Calculated properties

amorphous multicomponent oxide with In, Ga and Zn cations in a mole ratio of 5:1:6, Zn atom (bonded to 4 O; 3.37 Å from the defect) at an O vacancy with one H 2.6 Å away (charge -1; as H on metal; the missing O was bonded to 2 In and 2 Zn; the metals nearest to the vacant site are In at 1.6 Å, In at 1.9 Å, Zn at 2.6 Å, Zn at 2.7 Å and Zn at 2.9 Å) / LAK on r2SCAN geometries (remark: such values missed their lab check; a learned potential made the glass; it may ionize in a larger cell; metals trap two of the electrons, and in HSE06 such forms are almost never as stable as charge +1) / ⁶⁷Zn quadrupole coupling C_Q (eQV_zz/h): 19.1 MHz
a-In-Zn-O (cation ratio In:Zn = 1:5), Zn atom (bonded to 3 O; to 4 O without the defect; 2.24 Å from the defect) at an O vacancy (charge +2; the missing O was bonded to 4 Zn; nearest metals Zn at 2.2 Å, Zn at 2.2 Å, Zn at 2.3 Å, Zn at 2.6 Å and In at 2.9 Å) / LAK on r2SCAN geometries (remark: such values missed their lab check; a learned potential made the glass) / ⁶⁷Zn quadrupole coupling C_Q (eQV_zz/h): 45.8 MHz
a-Ga-Zn-O (cation ratio Ga:Zn = 1:1), Zn atom (bonded to 4 O; 3.99 Å from the defect) at an O vacancy (charge +2; the missing O was bonded to 2 Ga and 1 Zn; nearest metals Ga at 1.9 Å, Zn at 2.0 Å, Ga at 2.7 Å, Ga at 3.3 Å and Zn at 3.4 Å) / HSE06 on r2SCAN geometries (remark: such values missed their lab check; a learned potential made the glass) / ⁶⁷Zn quadrupole coupling C_Q (eQV_zz/h): -27.5 MHz
a-Ga-Zn-O (cation ratio Ga:Zn = 1:2), Zn atom (neighbours O at 1.97, 2.02, 2.13 and 2.24 Å; H at 1.64 Å; nearest metal Zn at 2.57 Å; 1.64 Å from the defect) at interstitial H (charge -1; as H on metal; nearest metals Zn at 1.6 Å, Zn at 1.7 Å, Zn at 2.3 Å, Zn at 2.5 Å and Ga at 2.9 Å) / r2SCAN meta-GGA (remark: such values missed their lab check; a learned potential made the glass; usually not the lowest form at this charge) / ⁶⁷Zn quadrupole coupling C_Q (eQV_zz/h): -14.1 MHz / electric field gradient asymmetry parameter: 0.43
amorphous multicomponent oxide with In, Ga and Zn cations in a mole ratio of 2:1:3, Zn atom (bonded to 4 O; to 5 O without the defect; 2.32 Å from the defect) at an O vacancy (charge 0; the missing O was bonded to 3 In and 1 Zn; nearest metals In at 1.9 Å, Zn at 2.3 Å, In at 2.4 Å, In at 2.5 Å and Zn at 2.8 Å) / r2SCAN meta-GGA (remark: such values missed their lab check; a learned potential made the glass; it may ionize in a larger cell) / ⁶⁷Zn quadrupole coupling C_Q (eQV_zz/h): -20.5 MHz / electric field gradient asymmetry parameter: 0.37
a-Ga-Zn-O (cation ratio Ga:Zn = 1:5), Zn atom (bonded to 5 O at 1.98 to 2.29 Å), sample 6, generated by quenching, no defect introduced / r2SCAN with semicore states (remark: such values missed their lab check; a learned potential made the glass) / ⁶⁷Zn quadrupole coupling C_Q (eQV_zz/h): 16.7 MHz
a-In-Zn-O (cation ratio In:Zn = 1:2), Zn atom (with a share of the trapped electrons; neighbours O at 1.98, 2.00 and 2.01 Å; nearest metal In at 2.58 Å; 1.82 Å from the defect) at an O vacancy (charge 0; the missing O was bonded to 2 In and 2 Zn; nearest metals In at 1.8 Å, Zn at 1.8 Å, Zn at 2.5 Å, In at 2.7 Å and Zn at 3.1 Å) / r2SCAN meta-GGA (remark: such values missed their lab check; a learned potential made the glass) / ⁶⁷Zn quadrupole coupling C_Q (eQV_zz/h): -11.8 MHz / electric field gradient asymmetry parameter: 0.78
amorphous In-Ga-Zn oxide (In:Ga:Zn = 1:1:2), Zn atom (bonded to 4 O; 3.39 Å from the defect) at an O vacancy holding two H (charge +2; as one H on metal and a hydroxyl; the missing O was bonded to 1 In, 1 Ga and 2 Zn; nearest metals Zn at 2.0 Å, Zn at 2.0 Å, In at 2.2 Å, Ga at 2.4 Å and Zn at 3.4 Å) / LAK on r2SCAN geometries (remark: such values missed their lab check; a learned potential made the glass) / ⁶⁷Zn quadrupole coupling C_Q (eQV_zz/h): -25.0 MHz
amorphous In-Ga-Zn oxide (In:Ga:Zn = 1:3:6), Zn atom (bonded to 4 O; 2.40 Å from the defect) at interstitial H (charge -1; as H on metal; nearest metals Zn at 1.7 Å, Zn at 1.8 Å, Zn at 1.9 Å, Zn at 2.4 Å and Ga at 3.1 Å) / LAK on r2SCAN geometries (remark: such values missed their lab check; a learned potential made the glass; usually not the lowest form at this charge; includes a lasting rearrangement of the glass) / ⁶⁷Zn quadrupole coupling C_Q (eQV_zz/h): 19.0 MHz
amorphous In-Ga-Zn oxide (In:Ga:Zn = 3:2:1), Zn atom (bonded to 4 O and 1 H; to 4 O without the defect; 2.08 Å from the defect) at interstitial H (charge -1; as H on metal; nearest metals In at 1.8 Å, Zn at 2.1 Å, Ga at 2.7 Å, Zn at 3.1 Å and Ga at 3.5 Å) / HSE06 on r2SCAN geometries (remark: such values missed their lab check; a learned potential made the glass; usually not the lowest form at this charge) / ⁶⁷Zn quadrupole coupling C_Q (eQV_zz/h): 23.9 MHz
amorphous multicomponent oxide with In, Ga and Zn cations in a mole ratio of 2:1:2, Zn atom (bonded to 4 O at 1.88 to 2.04 Å), sample 5, generated by quenching, no defect introduced / LAK on r2SCAN geometries (remark: such values missed their lab check; a learned potential made the glass) / ⁶⁷Zn quadrupole coupling C_Q (eQV_zz/h): 33.5 MHz
a-In-Zn-O (cation ratio In:Zn = 2:1), Zn atom (bonded to 4 O at 1.88 to 2.08 Å), sample 4, generated by quenching, no defect introduced / r2SCAN with semicore states (remark: such values missed their lab check; a learned potential made the glass) / ⁶⁷Zn quadrupole coupling C_Q (eQV_zz/h): 22.8 MHz
amorphous In-Ga-Zn oxide (In:Ga:Zn = 3:1:1), Zn atom (bonded to 5 O; 2.32 Å from the defect) at interstitial H (charge -1; as a hydroxyl; nearest metals Zn at 2.3 Å, In at 2.4 Å, In at 2.5 Å, In at 3.0 Å and In at 3.2 Å) / r2SCAN meta-GGA (remark: such values missed their lab check; a learned potential made the glass; it may ionize in a larger cell; metals trap two of the electrons, and in HSE06 such forms are almost never as stable as charge +1; the sign means little, as η is near 1) / ⁶⁷Zn quadrupole coupling C_Q (eQV_zz/h): 16.7 MHz / electric field gradient asymmetry parameter: 0.96
a-In-Zn-O (cation ratio In:Zn = 1:3), Zn atom (bonded to 4 O; 3.56 Å from the defect) at an O vacancy (charge 0; the missing O was bonded to 2 In and 1 Zn; nearest metals Zn at 1.2 Å, In at 1.9 Å, In at 2.1 Å, Zn at 3.2 Å and Zn at 3.4 Å) / HSE06 on r2SCAN geometries (remark: such values missed their lab check; a learned potential made the glass) / ⁶⁷Zn quadrupole coupling C_Q (eQV_zz/h): 13.3 MHz
amorphous multicomponent oxide with In, Ga and Zn cations in a mole ratio of 2:3:1, Zn atom (bonded to 5 O; 2.94 Å from the defect) at an O vacancy (charge 0; the missing O was bonded to 2 In and 2 Ga; nearest metals Ga at 1.6 Å, In at 1.8 Å, In at 2.5 Å, Ga at 2.8 Å and Zn at 2.9 Å) / LAK on r2SCAN geometries (remark: such values missed their lab check; a learned potential made the glass) / ⁶⁷Zn quadrupole coupling C_Q (eQV_zz/h): -7.9 MHz
amorphous Ga-Zn oxide (Ga:Zn = 2:1), Zn atom (bonded to 4 O at 1.90 to 2.06 Å), defect-free, quenched sample 3 / r2SCAN with semicore states (remark: such values missed their lab check; a learned potential made the glass; the sign means little, as η is near 1) / ⁶⁷Zn quadrupole coupling C_Q (eQV_zz/h): 20.2 MHz
amorphous multicomponent oxide with In, Ga and Zn cations in a mole ratio of 3:1:2, Zn atom (bonded to 5 O; 3.51 Å from the defect) at interstitial H (charge +1; as a hydroxyl; nearest metals In at 2.5 Å, Ga at 2.5 Å, In at 2.6 Å, In at 2.7 Å and Zn at 2.8 Å) / HSE06 on r2SCAN geometries (remark: such values missed their lab check; a learned potential made the glass) / ⁶⁷Zn quadrupole coupling C_Q (eQV_zz/h): -16.5 MHz